Calculated properties

compound & space group & system & theory & remark & result \\
\hline
baddeleyite-type HfO$_2$ & - & V$_{Hf}$-S$_{O}$ pair, -1 charge state, spin-1/2, at the O site with 3 Hf neighbors at an average distance of 2.08 Å, near-C1 symmetry & HSE06 hybrid DFT & this charge is never the stable one & net spin on all the Hf atoms 0.02 electrons; net spin on all the O atoms 0.36 electrons; net spin on all the S atoms 0.62 electrons \\
monoclinic ZrO2 & P21/c & Hf on Zr's site next to N on O's site, charge 0, spin 1/2, on the O site with 3 Zr at a mean 2.09 Å, about C1 symmetry & PBEsol on HSE06 geometries & this charge is never the stable one & net spin on all the Hf atoms 0.00 electrons; net spin on all the N atoms 0.76 electrons; net spin on all the O atoms 0.24 electrons; net spin on all the Zr atoms 0.01 electrons \\
hafnon (HfSiO$_4$) & - & Mn$_{Hf}$, q = +2, S = 5/2, approximate Cs symmetry & HSE06 hybrid DFT & - & net spin on all the Hf atoms -0.01 electrons; net spin on all the Mn atoms 3.03 electrons; net spin on all the O atoms 1.99 electrons; net spin on all the Si atoms -0.01 electrons \\
HfZrO$_4$ & Pc, #7 & Y$_{Hf}$-W$_{Hf}$ pair, polar orthorhombic phase, Hf/Zr in alternating (001) planes, q = -1, S = 1, approx. C1 symmetry & HSE06 hybrid DFT & - & net spin on all the Hf atoms 0.02 electrons; net spin on all the O atoms 0.41 electrons; net spin on all the W atoms 1.52 electrons; net spin on all the Y atoms 0.00 electrons; net spin on all the Zr atoms 0.05 electrons \\